First-principles data

At the RPA@r2SCAN level, GaYCO (P63mc, hexagonal) shows a formation energy per atom of -1.57 eV/atom.

At the r2SCAN+D3(BJ)-ATM level, OsK2O2BrCl3 (Fmm2, orthorhombic) shows a formation energy per atom of -1.48 eV/atom.

According to r2SCAN, MgLaPdAg (R3m) has a formation energy per atom of -0.52 eV/atom.

At the PBEsol level, In5ZrMg2 (C222, orthorhombic) shows a formation energy per atom of -0.13 eV/atom.

At the rSCAN level, NbGeAs (P4/nmm, tetragonal) shows a formation energy per atom of -0.52 eV/atom.

According to PBEsol, NbPdGa (P-6m2) has a formation energy per atom of -0.46 eV/atom.

At the r2SCAN level, PdLaSb (F-43m, cubic) shows a formation energy per atom of -1.26 eV/atom.

At the MACE-MPA-0 (machine-learned potential) level, Cd2ZnIr3Sr6 (Cm, monoclinic) shows a formation energy per atom of -0.21 eV/atom.

At the PBEsol level, ZrHf5As8 (I-4, tetragonal) shows a formation energy per atom of -0.87 eV/atom.

According to HSE06, MoTaTi6Ge4 (C2/m, monoclinic) has a formation energy per atom of -0.53 eV/atom.

At the r2SCAN+SOC level, LuCaSeS (R3m, rhombohedral) shows a formation energy per atom of -2.16 eV/atom.

According to optB88-vdW, MoZrN2 (Pmmn, orthorhombic) (remark: doubtful: it includes the strain energy of another functional's geometry) has a formation energy per atom of -1.36 eV/atom.

At the HSE06 level, InGaSbP (P4/nmm) shows a formation energy per atom of 0.09 eV/atom.

According to r2SCAN-L, P2Se3 (P-3m1) (remark: doubtful: it includes the strain energy of another functional's geometry) has a formation energy per atom of 0.13 eV/atom.

At the PBEsol level, PtBaTe (P63/mmc, hexagonal) shows a formation energy per atom of -1.10 eV/atom.

At the r2SCAN-L level, LiRu3Si2 (P4/mmm, tetragonal) (remark: doubtful: it includes the strain energy of another functional's geometry) shows a formation energy per atom of -0.28 eV/atom.